Simulation summary

trigonal Al3PAsSb [P3m1] by PBE => C13 32.12 GPa, C33 130.5 GPa, C44 32.27 GPa, Poisson's ratio (Voigt–Reuss–Hill average) 0.256, empirical Vickers hardness estimate 5.574 GPa, aggregate compressional wave velocity VP 5.702 km s⁻¹